{"compound": "Mg6ZnO7", "space_group": "R-3m", "system": "at 2 GPa", "method": "PBEsol", "volume [Å³ per atom]": 9.3}
{"compound": "Zr3NiPdCuAl3", "space_group": "P-6", "method": "AM05", "remark": "doubtful: it includes the strain energy of another functional's geometry", "energy of formation [eV per atom]": -0.62}
{"compound": "LiScIrAs", "space_group": "F-43m", "method": "MS2", "volume [Å³ per atom]": 14.8}
{"compound": "ZrPtGe", "space_group": "F-43m", "method": "r²SCAN", "energy of formation [eV per atom]": -1.14}
{"compound": "CaHfGeO5", "space_group": "C2/c", "system": "+3% biaxial strain in the (001) plane", "method": "r²SCAN", "longest distance from Ca to its first shell of neighbours [Å]": 2.719, "strain normal to the (001) plane [%]": -2.167}
{"compound": "TaCu2Al3", "space_group": "P4/mmm", "method": "PBEsol", "lowest optical phonon at the zone centre (negative if imaginary) [cm⁻¹]": 88.75, "resistivity from phonons at 300 K (in the basal plane) [μΩ cm]": 24.84, "resistivity from phonons at 300 K (along c) [μΩ cm]": 26.23, "electron-phonon coupling constant λ": 0.622, "electrons' mean free path at 300 K [nm]": 5.899}
{"compound": "GeSiC2", "space_group": "P-4m2", "method": "PBEsol", "long-wavelength refractive index (mean over directions)": 2.753}
{"compound": "strontium thioaluminate", "space_group": "I422", "method": "PET-OMat-S (machine-learned potential)", "energy of formation [eV per atom]": -1.45}